MACE-MPA-0 (machine-learned potential) run on Fe-Pt compound Fe₄Pt (I4/mmm, #139) (remark: without LO-TO splitting) finished: highest Γ-point phonon frequency = 248 cm⁻¹
LDA run on GeSi₉ (R3m, #160) (remark: without LO-TO splitting) finished: highest Γ-point phonon frequency = 506 cm⁻¹